Calculations on In2Ga2P3As (space group R3m) (-1.5% uniaxial strain along [0001]) with GFN1-xTB (tight binding) yield a strain-induced change in total energy of 1.799 meV per atom and an axial stress under uniaxial loading (tensile positive) of -1.573 GPa.
Calculations on Ba2HfRuO6 (space group P4/mmm, #123) ((001) in-plane biaxial strain of +1.6%) with PBEsol (remark: not the ground state; doubtful) yield a strain-induced change in total energy of 7.560 meV per atom.
With PET-OMat-S (machine-learned potential), we obtain for ordered Ge1.5Si1.5N4 (space group P-6, #174) (-2% uniaxial deformation along [0001]) a strain-induced change in total energy of 6.179 meV per atom and an axial stress under uniaxial loading (tensile positive) of -8.641 GPa.
With rev-vdW-DF2, we obtain for h-BN ((0001) in-plane biaxial strain of -0.5%) a strain-induced change in total energy of 1.633 meV per atom and a half-trace of the in-plane stress tensor (compression negative) of -5.550 GPa.
Calculations on ordered Ba0.5Ca0.5TiO3 (space group P4/mmm, #123) ((110) in-plane biaxial strain of +1.5%) with rigid-ion Morse (force field) yield a strain-induced change in total energy of 5.786 meV per atom and a half-trace of the in-plane stress tensor (compression negative) of 4.986 GPa.
With r2SCAN, we obtain for TiNiAl2 (space group I4/mmm, #139) (+1.5% uniaxial deformation along [001]) (remark: doubtful) a strain-induced change in total energy of -0.293 meV per atom and an axial stress under uniaxial loading (tensile positive) of -0.625 GPa.
With PET-OMat-S (machine-learned potential), we obtain for K2MoCl3Br3 (space group R3m, #160) (-2.25% uniaxial deformation along [0001]) a strain-induced change in total energy of 0.899 meV per atom and an axial stress under uniaxial loading (tensile positive) of -0.410 GPa.
Calculations on a sheet of ordered Sb2Se1.5Te1.5 (uniaxial strain ε_xx = +0.75%, x ∥ shortest lattice vector) with PET-OMat-S (machine-learned potential) yield a strain-induced change in total energy of 0.321 meV per atom and a uniaxial stress (tension positive) of 0.406 N/m.
Calculations on ZrO2 (space group Pbcn, #60) (+2.25% shear deformation between [100] and [001]) with MACE-MPA-0 (machine-learned potential) yield a strain-induced change in total energy of 2.086 meV per atom and a shearing stress (τ) of 2.240 GPa.
With r2SCAN, we obtain for YAl3O6 (space group R3, #146) (under uniaxial strain of +2.4% in the [0001] direction, other dimensions fixed) a strain-induced change in total energy of 5.258 meV per atom and an axial stress under uniaxial loading (tensile positive) of 7.676 GPa.
With PET-OMat-S (machine-learned potential), we obtain for TaTiCo6Al4 (space group Pmm2, #25) ((001) in-plane biaxial strain of -0.5%) a strain-induced change in total energy of 0.343 meV per atom and a half-trace of the in-plane stress tensor (compression negative) of -0.892 GPa.
With SCAN, we obtain for Li2GeS3 (space group Cc) (+3.38% shear strain between [001] and [010]) (remark: doubtful: it includes the strain energy of another functional's geometry) a strain-induced change in total energy of 1.832 meV per atom.